DFT results

SrNbO3 [I4/mcm], neutral H interstitial, 30-atom cell, from the pure elements by DFT (PBEsol) → E_f 1.0 eV
Sc4SnBiN2 [P-6m2], neutral Sn-on-Sc antisite (site 1 of 2), 32-atom cell, from the pure elements by HSE06 hybrid DFT (remark: doubtful: it includes the strain energy of another functional's geometry) → E_f 4.4 eV
Ca2GaAl [Cmcm], H_{i}^× center, 32-atom cell, from the pure elements by r2SCAN meta-GGA → E_f -0.4 eV
Rh2CuAl8 [C2/m], neutral Cu-on-Rh antisite, 33-atom cell, from the pure elements by r2SCAN+rVV10+SOC → E_f 2.0 eV
PtSeTe [P3m1], neutral Se vacancy (site 4 of 4), 36-atom cell, from the pure elements by r2SCAN+SOC (remark: doubtful: it includes the strain energy of another functional's geometry) → E_f 1.7 eV
Zr2O [P-31m], neutral O interstitial, 27-atom cell, Zr-rich by DFT (PBEsol) → E_f 1.0 eV
Ba4Ga [I4/m], neutral Ba vacancy, 25-atom cell, Ga-rich by BLYP (remark: doubtful: it includes the strain energy of another functional's geometry) → E_f 1.1 eV
Mo4S3Se3Te2 [Cm], V_{Mo}^× center (site 1 of 4), 24-atom cell, from the pure elements by PET-OMat-S+D3(BJ) (machine-learned potential) → E_f 5.6 eV
HfIr2Zn [Fm-3m], V_{Ir}^× center, 32-atom cell, from the pure elements by r2SCAN+SOC → E_f 1.7 eV
MoBiF6 [R-3], Mo_{Bi}^× center, 32-atom cell, from the pure elements by optB88-vdW (remark: doubtful: it includes the strain energy of another functional's geometry) → E_f 1.0 eV
CaIrCoSi2 [I-4m2], Ca_{Ir}^× center, 25-atom cell, from the pure elements by TM (remark: doubtful: it includes the strain energy of another functional's geometry) → E_f 4.5 eV
Sr2Ta5O9 [P4/mmm], neutral Ar interstitial, 32-atom cell, from the pure elements by SevenNet-l3i5 (machine-learned potential) → E_f 1.8 eV
SbTeI [C2/m], Te_{Sb}^× center, 36-atom cell, from the pure elements by HSE06+D3(BJ) (remark: doubtful: it includes the strain energy of another functional's geometry) → E_f 1.1 eV
LaPt3Sb [I4mm], Sb_{i}^× center, 25-atom cell, from the pure elements by optPBE-vdW (remark: doubtful: it includes the strain energy of another functional's geometry) → E_f 1.9 eV
Pt6AuSn [P4/mmm], neutral Pt vacancy (next to 2 Au, 8 Pt and 2 Sn), 32-atom cell, from the pure elements by PET-MAD-S 1.6 (machine-learned potential) → E_f 1.0 eV
Ba2Cu4GeSb3 [P-4m2], Sb_{Cu}^× center (site 1 of 3), 30-atom cell, from the pure elements by HSE06 hybrid DFT (remark: doubtful: it includes the strain energy of another functional's geometry) → E_f 1.6 eV
Na2CuAs [Cmcm], V_{Cu}^× center, 32-atom cell, from the pure elements by PET-OMat-S (machine-learned potential) → E_f 0.8 eV
Y3As2Bi [P-3m1], neutral Bi-on-As antisite, 24-atom cell, from the pure elements by r2SCAN+SOC (remark: doubtful: it includes the strain energy of another functional's geometry) → E_f 1.7 eV
In2GaSe2S [P3m1], In_{Ga}^× center (site 1 of 2), 36-atom cell, from the pure elements by rev-vdW-DF2 (remark: doubtful: it includes the strain energy of another functional's geometry) → E_f 0.1 eV
Sc3Ru2Ni [P4/mmm], neutral H interstitial, 24-atom cell, from the pure elements by DFT (PBEsol) → E_f -0.7 eV
CdZn5S6 [R3], S_{i}^× center, 24-atom cell, from the pure elements by HSE06 hybrid DFT (remark: doubtful: it includes the strain energy of another functional's geometry) → E_f 1.9 eV
Sn3Ge13 [Cm], neutral Ge vacancy (site 4 of 13), 48-atom cell, Ge-rich by DFT (PBEsol) (remark: doubtful: a reported test of magnetic order or of stability may not show what is said of it) → E_f -0.4 eV
Mg4Pd2Sn5 [P2/m], V_{Sn}^× center (site 2 of 3), 33-atom cell, from the pure elements by HSE06 hybrid DFT (remark: doubtful: it includes the strain energy of another functional's geometry) → E_f 0.6 eV
HfZr3NbN5 [I4mm], Hf_{Zr}^× center (site 2 of 3), 50-atom cell, from the pure elements by HSE06 hybrid DFT (remark: doubtful: it includes the strain energy of another functional's geometry) → E_f 0.1 eV